Calculated properties

formula, symmetry, functional, formation energy [eV atom⁻¹]
ordered Ga0.5Al0.5N, F-43m, r²SCAN, -1.12
Bi2LuNa3Te6, C2/m, r2SCAN+rVV10, -0.92
V2MgB6, R-3m, r²SCAN, -0.60
MgSnN2, P41212, r²SCAN, -0.47